Computed values

crystal	symmetry	system	theory	remark	ionization energy [eV]
NaInSe2	R-3m	(10-14) surface plane	r2SCAN	-	5.42
copper metagermanate (CuGeO3)	P-62m	(10-10) surface plane	r2SCAN+U+rVV10	-	7.44
CuAl2PN4	Pmn21	(110) surface plane	r2SCAN+rVV10	-	4.74
yttrium metaborate (YB3O6)	P-1	(001) surface plane	r2SCAN+rVV10	-	8.12
K2BaO2	P-3m1	(0001) surface plane	LDA	-	1.74
3R-copper(I) gallium oxide	-	(01-12) surface plane	r2SCAN	-	4.92
Y3AuO6	Cmmm	(021) surface plane	PBEsol	-	5.36
W3TeS5	Pnma	(100) surface	r2SCAN	-	5.37
Ca4SnSe2S3	R-3m	(0001) surface	r2SCAN	-	5.35
costibite cobalt sulfoantimonide	Pmn21	(110) surface plane, treated as non-magnetic	r2SCAN	-	4.80
Sr2PdO3	Immm	(001) surface plane	r2SCAN	-	2.97
magnesium fluosilicate (MgSiF6)	R-3	(01-12) surface plane	r2SCAN	-	10.13
ThGeSe3	P21/m	(001) surface plane	r2SCAN+D4	-	4.98
BaTi3O7	P21/m	(010) surface	r2SCAN	-	6.03
MgSi2O5	P2/c	(010) surface plane	r2SCAN	-	7.56
MgInPTe	Pmn21	(130) surface	r2SCAN+rVV10	-	5.75
Zn2I3Br	Cmc21	(010) surface plane	r2SCAN	-	6.31
NaReN2	P63/mmc	(0001) surface plane	r2SCAN+rVV10	-	2.57
BiCuCl4	P21/c	(100) surface plane	r2SCAN	-	6.20
Sr3AgAsO6	R-3c	(11-20) surface plane	r2SCAN	-	3.01
CdBe3Se4	Pna21	(010) surface plane	r2SCAN+rVV10	-	5.95
KTlO2	R-3m	(10-14) surface plane	r2SCAN	-	4.58
barium fluosilicate (BaSiF6)	R-3m	(11-20) surface plane	r2SCAN	-	9.11
Nd4O5Se	P-3m1	(01-12) surface plane	r2SCAN	4f levels left out	4.42